Computed values

[r2SCAN on r2SCAN+rVV10 geometries] a free-standing (100) film of 6 cation layers cut from polar orthorhombic (Pca21) Hf0.5Zr0.5O2, polar axis c, Hf and Zr in alternate planes, 1×2 cell, bare, doped with 2 Gd for Hf and 1 O vacancy per 51 Å² cell, dopants in the second cation layer at the face with the lower vacuum level before doping (remark: the same calculation in r2SCAN+rVV10 missed its lab check; the doped film is only metastable; the doped film is only metastable with the dopants in the middle): segregation energy E_seg relative to the centre of the film (negative if favourable) = -0.049 eV per Gd
[r2SCAN on r2SCAN+rVV10 geometries] a free-standing (001) film of 6 cation layers cut from monoclinic (P21/c) HfO2, 2×1 cell, bare, doped with 2 Gd for Hf and 1 O vacancy per 53 Å² cell, dopants in the outermost cation layer (remark: the same calculation in r2SCAN+rVV10 missed its lab check; includes a lasting rearrangement of the host; the doped film is only metastable with the dopants in the middle): segregation energy E_seg relative to the centre of the film (negative if favourable) = -1.116 eV per Gd